Calculations on Ru3CuAl2 intermetallic (space group No. 156) with DFT (PBEsol) yield a density of states within about 0.2 eV of the Fermi level of 0.892 states/eV per atom, a shear modulus (Hill average) of 65.93 GPa, a Young's modulus (Hill average) of 177.7 GPa, an elastic constant C11 of 339.9 GPa, an elastic constant C12 of 128.6 GPa and an elastic constant C13 of 114.3 GPa.